InBiSr2O6 [P21/c, #14]; r²SCAN; electron effective mass 0.54 m_e
C20H30Li2N2O12 [P-1, #2]; r²SCAN+rVV10; hole mass (at 6° from a) 4.9 m_e
Al3AgZr12 [P4/mmm, #123]; r²SCAN; bulk modulus 102 GPa
Yb3SbBr3 [Pm-3m, #221]; r²SCAN+rVV10; nearest neighbours (Yb–Br) 2.99 Å; nearest neighbours (Yb–Sb) 2.99 Å
La10Ga3Te3 [P-62m]; r²SCAN; electrons per atom (filled shells, Ga 4p) 2.3; band centre from the Fermi level (filled shells, Ga 4p) -0.86 eV; electrons per atom (filled shells, Te 5s) 1.6; band centre from the Fermi level (filled shells, Te 5s) -12.03 eV; electrons per atom (filled shells, Te 5p) 4.2; band centre from the Fermi level (filled shells, Te 5p) -3.90 eV
MoCa2SrN4 [Pbca, #61]; r²SCAN; volume 17 Å³/atom
PdNi3La2Si4 [P-4m2, #115]; r²SCAN; absorption of a small sphere in water (400 to 700 nm) 19 μm²/μm³; absorption of a small sphere in water (700 to 1350 nm) 7.6 μm²/μm³
Zn6Au6Hf [P6/mmm, #191]; r²SCAN; width of hyperbolic range 0.00 eV; mean interband ε2 from 800 to 2500 nm 57
GeSeBr [C2/m]; HSE; theoretical band gap 2.2 eV
Ga2Zn4Ag3 [P3m1, #156]; r²SCAN; permittivity at 633 nm (ε1) -26; permittivity at 633 nm (ε2) 23
Ga3Sr2Ge [Fmmm, #69]; r²SCAN; colour CIELAB (L*) 75; colour CIELAB (a*) -6; colour CIELAB (b*) 6; colour CIELAB (C*) 9
Sc5AsP4 [I4/m]; r²SCAN; permittivity at 633 nm (ε1) 8.1; permittivity at 633 nm (ε2) 14
FeK6Br8 [I4/mmm, #139]; r²SCAN+U+rVV10; effective density of valence states at 300 K 4.7e+20 per cm³; distance to the next valence band of its spin 0.73 eV; distance to the valence top of the other spin 0.39 eV
VCuAl2 [P4/mmm]; r²SCAN; permittivity at 633 nm (ε1) 6.6; permittivity at 633 nm (ε2) 18
AuCuLa2 [Amm2, #38]; r²SCAN; nearest neighbours (Cu–Au) 2.93 Å; nearest neighbours (La–Au) 3.13 Å; nearest neighbours (La–Cu) 3.13 Å
ULi4K2O6 [P-3m1, #164]; r²SCAN; electron effective mass 14.00 m_e